DFT results

crystal, space group, case, theory, result
WCo3In2, P4/mmm, -, r2SCAN, lowest optical phonon at the zone centre (negative if imaginary) 80.87 cm⁻¹
BaMnGa2Ge, P4/mmm, -1.2% biaxial strain in the (100) plane, r2SCAN, lowest optical phonon at the zone centre (negative if imaginary) 102.4 cm⁻¹
VF2Cl2, P2/c, at 4.5 GPa, rVV10, lowest optical phonon at the zone centre (negative if imaginary) 84.63 cm⁻¹
Pd2In3, P-3m1, +1.2% uniaxial strain along [0001], HSE06, lowest optical phonon at the zone centre (negative if imaginary) 88.40 cm⁻¹
Ca2MgS3, P-3m1, -, PBEsol, lowest optical phonon at the zone centre (negative if imaginary) 128.1 cm⁻¹; mean electronic relative permittivity 5.366; mean linear thermal expansion coefficient at 300 K 14.15 10⁻⁶/K; thermal expansion coefficient across the c axis at 300 K 14.28 10⁻⁶/K; thermal expansion coefficient along the c axis at 300 K 13.89 10⁻⁶/K; mean Grüneisen parameter at 300 K 1.536
NbZn2Ga, P4/mmm, "-2.25% uniaxial strain along [100], other dimensions held", HSE06, lowest optical phonon at the zone centre (negative if imaginary) 156.8 cm⁻¹
V3Pd2, I4/mmm, -, r2SCAN, lowest optical phonon at the zone centre (negative if imaginary) 97.54 cm⁻¹
Al5N2As3, Imm2, -, PET-MAD-S 1.6 (machine-learned potential), lowest optical phonon at the zone centre (negative if imaginary) 99.69 cm⁻¹
indium(III) antimonide-IV, Cmcm, +1.2% uniaxial strain along [001], r2SCAN, lowest optical phonon at the zone centre (negative if imaginary) 16.68 cm⁻¹
A15 Mo3Sn, Pm-3n, +1.6% biaxial strain in the (110) plane, HSE06, lowest optical phonon at the zone centre (negative if imaginary) 98.72 cm⁻¹
cobalt disilicide (CoSi2), I4/mcm, at 4.5 GPa, PET-OMAD-S (machine-learned potential), lowest optical phonon at the zone centre (negative if imaginary) 180.8 cm⁻¹
MgScZr2N, P4/mmm, -, PET-MAD-S 1.6 (machine-learned potential), lowest optical phonon at the zone centre (negative if imaginary) 184.5 cm⁻¹
RbYSSe, R3m, -, r2SCAN, lowest optical phonon at the zone centre (negative if imaginary) 74.72 cm⁻¹
CaAg2In, Fm-3m, -, PBEsol, lowest optical phonon at the zone centre (negative if imaginary) 71.14 cm⁻¹
Mo2VSi6, C222, -, PBEsol, lowest optical phonon at the zone centre (negative if imaginary) 183.4 cm⁻¹; electron-phonon coupling constant λ 0.199; electrons' mean free path at 300 K 8.806 nm
Sr2SnO2SeS, Cm, -0.5% biaxial strain in the (100) plane, PBEsol, lowest optical phonon at the zone centre (negative if imaginary) 85.25 cm⁻¹; mean electronic relative permittivity 5.653; long-wavelength refractive index (mean over directions) 2.378
SiC, Imm2, at 16 GPa, r2SCAN, lowest optical phonon at the zone centre (negative if imaginary) 319.5 cm⁻¹
Ti3NbGa2N2, P3m1, -, PBEsol, lowest optical phonon at the zone centre (negative if imaginary) 93.97 cm⁻¹
Cu3Ir4Ge2, P-3m1, -, r2SCAN, lowest optical phonon at the zone centre (negative if imaginary) 80.63 cm⁻¹
Ba2Zn3, Immm, -, MACE-MPA-0 (machine-learned potential), lowest optical phonon at the zone centre (negative if imaginary) 40.17 cm⁻¹
niobium arsenide (NbAs), P4/nmm, -, PET-MAD-S 1.6 (machine-learned potential), lowest optical phonon at the zone centre (negative if imaginary) 99.02 cm⁻¹
Mg2AgGaTe4, I-42m, +1.5% uniaxial strain along [001], HSE06, lowest optical phonon at the zone centre (negative if imaginary) 42.06 cm⁻¹
LaSc3, Cmmm, -, r2SCAN, lowest optical phonon at the zone centre (negative if imaginary) 66.25 cm⁻¹
MgTi2Mo, P4/mmm, -, HISS, lowest optical phonon at the zone centre (negative if imaginary) 112.7 cm⁻¹